DFT results

formula & system & theory & result \\
\hline
gallium and yttrium co-doped AlN, hexagonal BN-like polymorph with planarity enforced, 4.17% and 4.17% of cation sites respectively & 0 GPa, Al44Ga2Y2N48 quasirandom supercell, single configuration & r²SCAN+rVV10 & average Bader charge of Al 2.52 e; average Bader charge of Ga 1.71 e; average Bader charge of Y 1.96 e; average Bader charge of N -2.47 e \\
lithium and hafnium co-doped AlN, hexagonal BN-like polymorph with planarity enforced, 2.08% and 4.17% of cation sites respectively & 0 GPa, Al45Hf2LiN48 quasirandom supercell, single configuration & r²SCAN+rVV10 & average Bader charge of Al 2.53 e; average Bader charge of Hf 2.35 e; average Bader charge of Li 0.87 e; average Bader charge of N -2.48 e \\
Fe-doped layered hexagonal AlN (4.17% of cation sites, layers held flat) & 0 GPa, Al46Fe2N48 quasirandom supercell, single configuration & r²SCAN+rVV10 & average Bader charge of Al 2.53 e; average Bader charge of Fe 1.57 e; average Bader charge of N -2.49 e \\
Al-doped antipolar orthorhombic Pbca Hf0.75Zr0.25O2 with 12.5% Al on the cation sites and 3.12% charge-compensating O vacancies on the O sites & 0 GPa, Hf21Zr7Al4O62 quasirandom supercell, single configuration & r²SCAN+rVV10 & average Bader charge of Al 2.59 e; average Bader charge of Hf 2.72 e; average Bader charge of Zr 2.69 e; average Bader charge of O -1.39 e \\
held-flat layered hexagonal AlN with O on the anion sublattice (6.25% of sites) and compensating vacancies on the cation sublattice (2.08% of sites) & clamped to the wurtzite phase's (0001) plane at +1% biaxial strain, Al47N45O3 cell & r²SCAN+rVV10 & average Bader charge of Al 2.53 e; average Bader charge of N -2.53 e; average Bader charge of O -1.76 e \\